Calculated properties

WSb₁₄O₂₄ (space group #1)
functional: HSEsol
cell volume per atom: 17.4 Å³/atom

Al₂BiAs (space group #122)
functional: r2SCAN+rVV10
LTC in the direction of easiest heat flow at 300 K from the phonon Boltzmann equation at the r2SCAN level: 20.43 W m⁻¹ K⁻¹

Ba₃FeMoO₇ (space group #107), gap: HSE06, wavelength: 288, period: 100, width: 30, height: 150
functional: r2SCAN+U with the gap of HSE06, with independent particles
Re(ñ) of the film at 288 nm: 2.72
k (film, λ = 288 nm): 0.89

TmNiGe (space group Pnma)
functional: phonons alone in r2SCAN, at 300 K
electron λ_mfp (300 K, r2SCAN): 5.5 nm

ordered GaSb₀.₅As₀.₅ (space group #122), start: r²SCAN
functional: GW (G₀W₀@r2SCAN)
calculated VBM–CBM gap: 1.19 eV
measured: GaSb0.5As0.5 (alloy, F-43m): band gap 0.81 eV

VSbO5 (space group C2/c)
functional: r2SCAN+rVV10
crystallographic density Dx: 4.25 g/cc
formation energy ΔEcp relative to the most competing phases: -12 meV/atom
atomisation energy per atom: 5.15 eV/atom

dolomite (calcium magnesium dicarbonate)
functional: Boltzmann equation in r2SCAN+rVV10
ratio of coherence conductivity κc to total lattice thermal conductivity κL at 300 K (BTE with the r2SCAN functional): 5.34 %
max-to-min anisotropy ratio of the phonon thermal conductivity at 300 K from r²SCAN BTE calculations: 1.23
vdW-corrected r2SCAN phonon thermal conductivity κph in the direction of poorest heat conduction at 300 K: 6.43 W m⁻¹ K⁻¹
average relative linewidth ⟨Γ/ω⟩ at 300 K from the r2SCAN phonon Boltzmann equation: 1.72 %
r2SCAN BTE lattice thermal conductivity at 300 K, averaged over x, y and z: 7.42 W m⁻¹ K⁻¹
measured: thermal conductivity 5.52 W/(m K) (dolomite, 298 K)

L21 ScAu₂Al
functional: r2SCAN
bulk modulus B: 129 GPa